DFT results

With MS-PBEl, we obtain for cubic intermetallic TaNiGa (space group F-43m, no. 216) (+2% biaxial strain in the (001) plane) an atomic volume of 15.7 A^3/atom. Calculations on cubic lanthanum tin oxide La3SnO (space group Pm-3m, no. 221) (+1.6% biaxial strain in the (001) plane) with HSE06 (remark: without LO-TO splitting) yield a highest-frequency Γ mode without LO–TO splitting of 357 1/cm. With HSE06, we obtain for rhombohedral calcium bismuth bromide Ca2BiBr (space group R-3m, no. 166) (+1% uniaxial strain along [0001]) a theoretical direct band gap of 1.135 eV, an energy relative to the unstrained structure of 0.283 meV atom⁻¹ and a σ (uniaxial, tension positive) of 0.273 GPa. Calculations on rhombohedral intermetallic Hf2NiGa3 (space group R-3m, no. 166) with LAK yield a near-Fermi-level density of states (DOS, window half-width ≈ 0.2 eV) of 0.653 states/eV per atom. With PET-OMAD-S (machine-learned potential), we obtain for tetragonal barium aluminum telluride BaAl2Te4 (space group I422, no. 97) a Voigt–Reuss–Hill shear modulus of 15.25 GPa, a VRH-averaged elastic modulus E of 37.74 GPa, an elastic constant C11 of 36.85 GPa, an elastic constant C12 of 14.65 GPa, an elastic constant C13 of 14.67 GPa and an elastic constant C33 of 58.15 GPa. With GGA-PBEsol, we obtain for InB5P6 (space group R3) an elastic constant C13 of 37.02 GPa, an elastic constant C33 of 343.3 GPa, an elastic constant C44 of 88.07 GPa, a VRH Poisson's ratio of 0.190, an empirically predicted hardness HV of 16.21 GPa and a polycrystalline longitudinal sound velocity of 8.742 km/s. With r²SCAN, we obtain for orthorhombic LaY2C3O9F3 (space group Amm2, no. 38) a mean electronic dielectric constant ε∞ of 3.086 and a polarization-averaged long-wavelength refractive index of 1.757. With HSE06, we obtain for BeCd2STe2 (space group Cm) a theoretical direct band gap of 1.906 eV. With MACE-MPA-0 (machine-learned potential), we obtain for hexagonal barium silicide BaSi2 (space group P6/mmm, no. 191) (+0.5% uniaxial strain along [11-20]) an energy relative to the unstrained structure of 0.075 meV atom⁻¹ and a σ (uniaxial, tension positive) of 0.193 GPa. With r²SCAN, we obtain for monoclinic Sr3Ca3CoCu2Al3 (space group Cm, no. 8) (at 2 GPa) an atomic volume of 28.7 A^3/atom. With GGA-PBEsol, we obtain for orthorhombic Co4Pt2Ni2AlSi3 (space group Fmm2, no. 42) an average nearest-neighbor distance around Al (CN = 8) of 2.381 angstrom. With rMS-RPBEl, we obtain for hexagonal nickel silicide Ni2Si3 (space group P63/mmc, no. 194) a heat of formation of -0.37 eV per atom.